crystal, case, method, remark, length of the diffusive jump over the energy barrier [angstrom], maximum host-atom displacement between the endpoints of the migration step [angstrom], single-hop migration barrier from the shallower site (coarser settings) [eV], activation energy for that single hop out of the deeper well (coarser computational settings) [eV]
borophosphosilicate glass with a 3:2:14 molar ratio of boron to phosphorus to silicon (model composition Si₂₈B₆P₄O₇₅), "one NH3 molecule, at one cell's bottleneck, in a ring of 8 Si, 1 B, 2 P and 11 O atoms, centred 2.25 Å from the nearest atom of the undisturbed glass, closest contact H to O 2.10 Å", r2SCAN+rVV10, the glass is a bond-switching model; the barrier is only a lower bound for its path; a lower path may be missing, 2.2, 0.3, 0.22, 0.59